Simulation summary

K2NaAg3C6N6 (space group P-31m, no. 162), neutral Ag vacancy (VAg), 36-atom cell, from the pure elements / r2SCAN+rVV10 / energy of formation: 2.3 eV